DFT results

VASP (PBEsol, Makov-Payne) predicts that Ge-doped Al36Ga12N48 under −1.5% strain has a depth of the thermodynamic transition level ε(+/−) of -0.0103 eV, an effective correlation energy U of 0.121 eV and an optical ionization energy E_opt of 1.65 eV.

r²SCAN predicts that ilmenite-type SnTiO3 has a heat of formation of -2.55 eV/atom.

r2SCAN+rVV10 gives Ti2HfBa3O9 (space group P-3m1) a cell volume per atom of 13.2 Å^3/atom.

PBE predicts that the (110) facet of beta1-ZnNi (spin polarization neglected) has a work function φ of 4.46 eV.

r²SCAN predicts that Hf11CaRb2N16 (space group P2/m) has a heat of formation of -1.65 eV/atom.

r²SCAN gives the (301) surface of RbAu4Sn5 (space group I-4) a surface energy γ of 0.41 J m⁻².

Our DFT code (LDA) predicts that the B-type IrSi2 contact to 3 × 10²⁰ cm⁻³ doped Si with 1/3 monolayer of In in atomic plane 2 has an n-type Schottky barrier height of 0.219 eV, a work of separation W_sep of 2.88 J m⁻², a depth of the Fermi level EF inside the slab's energy bands of 0.00 eV and a decimal logarithm of the specific contact resistivity ρc on the p-doped semiconductor of -8.90 Ω cm².

r²SCAN predicts that BaAlBO4 (space group P63) has a volumetric mass density of 4.46 g cm⁻³, a decomposition energy (negative if stable) of 29 meV/atom and an E_coh of 6.40 eV/atom.

r²SCAN predicts that Y4Ba3O9 (space group R3) has a volumetric mass density of 5.55 g cm⁻³, a decomposition energy (negative if stable) of 11 meV/atom and an E_coh of 6.48 eV/atom.

r²SCAN gives In3RhK (space group Pm-3m) a heat of formation of -0.33 eV/atom.

rev-vdW-DF2 predicts that BiTeI (space group P3m1) has a net magnetic moment μ of 0.00 μB per atom.

r²SCAN gives Zn3S2F2 (space group I-4m2) a computed energy band gap of 2.85 eV.